Computed values

Q: What does CCSD(T)//PBE0-D3(BJ) give for the gas-phase reaction cyclo[C(CCH2)CHCHCHCH] → cyclo[C(CCH)CHCHCHCH] + H?
A: The ΔHr(T = 298 K) is 343.7 kJ mol⁻¹.

Q: What does PBE0-D3(BJ) give for the gas-phase reaction In(iPr-fmd)3 + H2O → In(OH)(iPr-fmd)2 + HiPr-fmd (iPr-fmd: N,N'-diisopropylformamidinato) (remark: not checked against measurements)?
A: The 298 K reaction enthalpy is 52.6 kJ mol⁻¹ and the ΔrS(298 K, 1 bar) is 94 J/(mol K).

Task: estimate the ωB97M(2)//PBE0-D3(BJ) result for the gas-phase reaction CH3NC(CH3)NCO → CH3C(N)NCO + CH3 (remark: not checked against measurements).
Answer: ΔHr(T = 298 K) 339.3 kJ mol⁻¹

Task: estimate the PBE0-D3(BJ) result for the gas-phase reaction SiF3(StBu) → SiF3(SH) + Me2C=CH2 (remark: not checked against measurements).
Answer: 298 K reaction enthalpy 86.3 kJ mol⁻¹ and ΔrS(298 K, 1 bar) 186 J/(mol K)